DFT results

o-HfO2 in Pca21, (C_O–Si_Hf) defect complex, charge -2, at a 4-fold site of O, C1 symmetry, atom: the defect's Si, with 3 O and 1 C as neighbours by r²SCAN → single-atom (Einstein) wavenumber (stiffest axis, with all other atoms held) 550 cm-1, single-atom (Einstein) wavenumber (middle axis, with all other atoms held) 520 cm-1, single-atom (Einstein) wavenumber (softest axis, with all other atoms held) 430 cm-1
GaAs, (B_Ga–O_As) defect complex, charge -1, Cs symmetry, atom: the defect's O, with 1 B and 1 Ga as neighbours by r²SCAN → single-atom (Einstein) wavenumber (stiffest axis, with all other atoms held) 880 cm-1, single-atom (Einstein) wavenumber (middle axis, with all other atoms held) 305 cm-1, single-atom (Einstein) wavenumber (softest axis, with all other atoms held) 245 cm-1
GaN, (B_Ga–Be_Ga) defect complex, charge 0, Cs symmetry, atom: the defect's B, with 4 N as neighbours by r²SCAN → single-atom (Einstein) wavenumber (stiffest axis, with all other atoms held) 687 cm-1, single-atom (Einstein) wavenumber (middle axis, with all other atoms held) 632 cm-1, single-atom (Einstein) wavenumber (softest axis, with all other atoms held) 571 cm-1
hafnon (HfSiO4), (P_Si–Ti_Hf) defect complex, charge -2, C1 symmetry, atom: the defect's P, with 3 O and 1 Si as neighbours by r²SCAN → single-atom (Einstein) wavenumber (stiffest axis, with all other atoms held) 685 cm-1, single-atom (Einstein) wavenumber (middle axis, with all other atoms held) 652 cm-1, single-atom (Einstein) wavenumber (softest axis, with all other atoms held) 572 cm-1
4H-SiC in P63mc, F replacing C adjacent to vanadium replacing Si, 4H polytype, charge -1, Cs symmetry, atom: the defect's F, with 1 Si and 1 V as neighbours by RPBE at r2SCAN's lattice → single-atom (Einstein) wavenumber (stiffest axis, with all other atoms held) 674 cm-1
zircon (ZrSiO4), (P_Si–H_i) defect complex, charge -2, C1 symmetry, atom: the defect's H, with 1 P as neighbours by r²SCAN (remark: the structure may be metastable in r2SCAN) → single-atom (Einstein) wavenumber (stiffest axis, with all other atoms held) 2516 cm-1, single-atom (Einstein) wavenumber (middle axis, with all other atoms held) 1486 cm-1, single-atom (Einstein) wavenumber (softest axis, with all other atoms held) 663 cm-1
c-BN, (C_N–S_N) defect complex, charge 0, Cs symmetry, atom: the defect's C, with 4 B as neighbours by HSE06 at r2SCAN's lattice → single-atom (Einstein) wavenumber (stiffest axis, with all other atoms held) 1038 cm-1
C in Fd-3m, (Al_C–O_C) defect complex, charge 0, Cs symmetry, atom: the defect's O, with 2 C and 1 Al as neighbours by RPBE at r2SCAN's lattice → single-atom (Einstein) wavenumber (stiffest axis, with all other atoms held) 871 cm-1
rhombohedral LaAlO3 in R-3c, Si on Al's site, charge +1, S6 symmetry, atom: the defect's Si, with 6 O as neighbours by r²SCAN → single-atom (Einstein) wavenumber (stiffest axis, with all other atoms held) 488 cm-1, single-atom (Einstein) wavenumber (middle axis, with all other atoms held) 487 cm-1, single-atom (Einstein) wavenumber (softest axis, with all other atoms held) 485 cm-1